{"compound": "CoIrLa", "space_group": "Imma", "method": "PBEsol+SOC", "remark": "doubtful: it includes the strain energy of another functional's geometry", "enthalpy of mixing ΔH_mix from the Fd-3m end members LaIr2 and LaCo2 [meV per atom]": -45.83}
{"compound": "CoIr3La2", "space_group": "R-3m", "method": "PBEsol+SOC", "remark": "doubtful: it includes the strain energy of another functional's geometry", "enthalpy of mixing ΔH_mix from the Fd-3m end members LaIr2 and LaCo2 [meV per atom]": -33.44}